{"compound": "Pd(001) on SrF2(111) (fluorite structure)", "method": "r2SCAN+rVV10", "remark": "this method failed a lab check: a work of adhesion's change between two substrates", "W_sep [J/m²]": 0.610, "W_ad (capped at 2γ_metal) [J/m²]": 0.608, "Young's contact angle [°]": 135}
{"compound": "P-3m1 MgO2H2(0001) on P63/mmc GaS(0001)", "method": "r2SCAN+rVV10", "W_sep [J/m²]": 0.228, "d_min (film–substrate) [Å]": 2.42, "interface dipole Δ [eV]": -0.103}
{"compound": "Pnma LaYO3(110) on P-4m2 AlInP2(100) [zincblende (110)], fit 2", "method": "r2SCAN+rVV10", "W_sep [J/m²]": 1.41, "d_min (film–substrate) [Å]": 1.75, "interface dipole Δ [eV]": -2.49}
{"compound": "P6/mmm NbB2(10-11) on Ia-3 Lu2O3(110)", "method": "r2SCAN+rVV10", "remark": "this method failed a lab check: work of separation", "W_sep [J/m²]": 1.35}
{"compound": "Pm-3n Nb3Te(100) on Pnma Ru2Si(001), lattice match 2", "method": "r2SCAN+rVV10", "W_sep [J/m²]": 4.27, "d_min (film–substrate) [Å]": 2.47, "work function of Nb3Te minus that of Ru2Si [eV]": -0.893}
{"compound": "P4/mmm TiAl(101) on R-3m PtCoO2(0001)", "method": "r2SCAN+rVV10", "W_sep [J/m²]": 7.37, "d_min (film–substrate) [Å]": 2.54, "work function of TiAl minus that of PtCoO2 [eV]": -0.851}
{"compound": "Ir(001)/Zr-terminated orthorhombic perovskite-structured SrZrO3(101)", "method": "r2SCAN+rVV10", "remark": "this method failed a lab check: a work of adhesion's change between two substrates", "W_sep [J/m²]": 1.94, "W_ad (capped at 2γ_metal) [J/m²]": 1.94, "Young's contact angle [°]": 117}
{"compound": "Na(110)/N-terminated ε-Fe2N-structured Ta2N(11−21)", "method": "r2SCAN+rVV10", "W_sep [J/m²]": 0.890, "W_ad (capped at 2γ_metal) [J/m²]": 0.526, "Young's contact angle [°]": 0, "equilibrium interface separation d_eq [Å]": 1.81}
{"compound": "Sn(100)/TiO2-terminated cubic perovskite-structured SrTiO3(001)", "method": "r2SCAN+rVV10", "remark": "this method failed a lab check: a work of adhesion's change between two substrates", "W_sep [J/m²]": 0.610, "W_ad (capped at 2γ_metal) [J/m²]": 0.614, "Young's contact angle [°]": 88.0}
{"compound": "I41/amd Sn(110) on Pm-3m Ni3Ge(110)", "method": "r2SCAN+rVV10", "W_sep [J/m²]": 3.27, "d_min (film–substrate) [Å]": 2.50, "work function of Sn minus that of Ni3Ge [eV]": 0.122}
{"compound": "Pm-3m NiAl(110) on P6/mmm TaB2(10-11)", "method": "r2SCAN+rVV10", "W_sep [J/m²]": 2.85, "d_min (film–substrate) [Å]": 1.99, "work function of NiAl minus that of TaB2 [eV]": 0.416}
{"compound": "Fm-3m Ag(111) on Fdd2 Au2O3(010)", "method": "r2SCAN+rVV10", "remark": "this method failed a lab check: work of separation", "W_sep [J/m²]": 2.36}